We ran PBEsol on an AgAl5TiW2(010) slab (Fmm2, orthorhombic) (6.7 Å thick) and found that its density of states within about 0.2 eV of the Fermi energy is 0.845 states/eV per atom.
When an Al2RhTa(110) slab (P4/mmm, tetragonal) (16.5 Å thick) is calculated with PBEsol, the WF is 4.5 eV.